Formula	Case	Theory	Remark	H Bader charge [e]
one H atom captured in an O vacancy in a-GaSnZnO_x (Ga:Sn:Zn = 1:2:4)	Ga–H configuration (1.55 Å), 2.78 Å between H and the closest O, charge state q = 0	DFT-r2SCAN	a learned potential made the glass	-0.38